* Ag1 In7 Se16 Te4 (I-4): r2SCAN+rVV10 crystallographic density Dx 5.67 g/cm³, signed distance to the hull of all other phases (positive above) 50 meV/atom, cohesive energy 3.07 eV/atom, electronic DOS g(EF) 0.31 per eV per atom
* CuHg2AlS4 (I-4), interstitial N: r2SCAN, against HSE06's band edges donor energy level below the bottom of the conduction band 0.51 eV, deepest defect transition level, from the nearer of the VBM and CBM 0.51 eV
* CdNi2O4 (I41/amd), (001) surface: r2SCAN+U+rVV10 γ_surf 1.24 J/m²
* Hf1 I6 Li2 (R-3): hybrid DFT (HSE06) calculated E_gap 3.09 eV
* Ti2V2Ru (I4/mmm), (105) surface: DFT (r2SCAN) workfunction 4.53 eV
* N5 Zr8 (P-4m2): DFT (r2SCAN) formation energy -1.53 eV/atom
* AuSn5Se4 (I4/m): r2SCAN+rVV10 K0 58 GPa
* Cs8Mg3Hg(SeO4)8·24H2O (P-1): DFT (r2SCAN) volume 12.5 A^3/atom
* Ca1 Cd1 Pt1 (Pnma), (101) face: DFT (r2SCAN) workfunction 3.05 eV
* Cd5 Se4 Te1 (I-4m2): DFT (r2SCAN) net magnetic moment μ 0.00 μB/atom
* Na2 Se3 Zn2 (C2/c): DD-RSH-CAM with spin-orbit coupling calculated minimum direct energy gap less the fundamental gap with the dielectric-dependent range-separated hybrid DD-RSH-CAM 0.00 eV
* Co4 Sm1 Sn6 (I-42m), (101) face: r2SCAN+rVV10 γ_surf 1.21 J/m²
* Ti3GaC2 MAX phase, O interstitial defect: DFT-LDA interstitial oxygen binding energy 3.22 eV, volume occupied by a single inserted O atom 10.3 Å3, Δμ_tot of the cell upon incorporation of a single O atom 0.00 μ_B
* half-Heusler MnNiSb, (100) face: DFT (r2SCAN) γ_surf 1.47 J/m²
* B2 Ga1 O6 Sb1 (C2): hybrid DFT (HSE06) formation energy -2.07 eV/atom
* galena (PbS) (Fm-3m), F interstitial defect: the study of a defect (r2SCAN+rVV10, against HSE06's band edges) defect formation energy E_f (EF at midgap, most favorable chemical potentials) 0.50 eV, interstitial E_f at EF = Eg/2 (elemental chemical potential) -2.71 eV
* Ca1 Ge1 O8 P2 (C2/c): r2SCAN+U, at the ground state's structure estimated energy separation from the Ce³⁺ 5d state to the conduction band minimum 0.83 eV
* Ba4Ag3In (Pmm2), (001) surface: DFT (r2SCAN) γ_surf 0.32 J/m²
* Ag3 Rb1 Te2 (C2/m): r2SCANh formation energy -0.52 eV/atom
* In1 Te3 Y4 (Pm-3m): r2SCAN+rVV10 modulus of rigidity 33 GPa, modulus of elasticity 85 GPa
* Bi2 Ca3 O1 (Cmcm): r2SCAN+rVV10 elongation of the equilibrium morphology 1.08, Wulff shape flatness 1.13, area fraction of the dominant facet family in the Wulff shape 26 %, ⟨γ⟩_Wulff 0.72 J/m², E_form (5 nm NP) -1.543 eV/atom, sphericity (Wulff construction) 0.94
* MgBeS2 (I-42d): hybrid DFT (HSE06) Nv*K* for holes (HSE06) 1.2, hole mass mh along the lowest-mass direction with the HSE06 hybrid functional 1.00 m₀, maximum effective mass of holes over all directions with the HSE06 hybrid functional 1.18 m₀, HSE06 minimum direct VB1–VB2 splitting near the VBM 0.04 eV, assured hole Fermi surface complexity factor (HSE06) 1.2, assured HSE06 hole DOS effective mass 1.27 m₀
* CuPtPS2 (Cmc21): r2SCAN+rVV10 formation energy -0.56 eV/atom
* Ca2 Cu1 Pd3 (R-3m), (21-31) face: r2SCAN+rVV10 workfunction 3.32 eV